Computed values

| formula | symmetry | system | functional | WF [eV] |
|---|---|---|---|---|
| Ni2In2Al | P-3m1 | (0001) surface, no spin | PBEsol | 4.16 |
| Hf₂RePt | Fm3̄m | (111) surface | r2SCAN | 3.84 |
| MgPd₈Sb₂ | Immm | (001) surface | r2SCAN | 4.82 |
| Ta₁₀C₉ | C2/m | (113̄) surface | r2SCAN | 3.94 |
| Sc₂V₃C₄ | I4/m | (120) surface | r2SCAN | 3.58 |
| Fe₅Pt₄Au | P4/m | (211) surface | r2SCAN | 4.68 |
| NiAs-type vanadium phosphide | - | (101̄2) surface | r2SCAN | 4.54 |
| BaCuSi | Pnma | (101) surface | r2SCAN | 1.98 |
| ZrRhGe | Pnma | (100) surface | r2SCAN | 2.79 |
| Cu₂NiGe | Pmmn | (001) surface, non-spin-polarized | r2SCAN | 4.64 |
| CoNiSi₄ | P4/mmm | (101) surface, non-spin-polarized | r2SCAN | 5.00 |
| PaGa₃ | P6₃/mmc | (101̄1) surface | r2SCAN | 4.07 |
| Ba3Th2Ge3 | P63/mcm | (0001) surface | r2SCAN+rVV10 | 2.53 |
| LaB₃N | I4/mmm | (112) surface | r2SCAN | 3.29 |
| HfNi₂Si₂ | I4/mmm | (103) surface, non-spin-polarized | r2SCAN | 4.50 |
| NiPt₅GaAl | P4/mmm | (113) surface | r2SCAN | 4.98 |